Si10C9Br (P3m1, trigonal), middle pair by hybrid DFT (HSE06) (remark: doubtful: it includes the strain energy of another functional's geometry) → pair interaction energy E_int (negative values indicate attraction) -0.812 eV
Hf2Sn2Ge4SO15 (Cm, monoclinic), middle pair by HSE12+SOC (remark: doubtful: it includes the strain energy of another functional's geometry) → pair interaction energy E_int (negative values indicate attraction) -0.359 eV
Sc4Nb6Ge5As (P1, triclinic), middle pair by hybrid DFT (HSE06) (remark: doubtful: it includes the strain energy of another functional's geometry) → pair interaction energy E_int (negative values indicate attraction) -0.037 eV
AlZn7S5Te3 (P1, triclinic), close pair by PET-OMat-S (machine-learned potential) → pair interaction energy E_int (negative values indicate attraction) 0.487 eV